Simulation summary

At the rev-vdW-DF2 level, trigonal GePb₈C₃ in P3m1, No. 156 ((0001)-plane biaxial strain: +1%) shows a calculated energy gap of 0.0 eV.